First-principles data

With HSE06 hybrid DFT, we obtain for tetragonal CaBe2N2 (space group No. 140) a theoretical E_g (direct) of 3.79 eV and a bandgap calculated with spin–orbit coupling (SOC) of 3.68 eV.